Calculated properties

* conversion of [TiF3(OH)(H2O)2] to [TiF4(H2O)2] in water with uptake of HF and release of H2O: ωB97M-V/C-PCM//B3LYP-D4 with no outer waters (remark: not checked against measurements, and ωB97M-V/SMD's mean absolute error on binding constants is 8.1 log units) base-10 logarithm of the equilibrium constant at 25 °C 6.5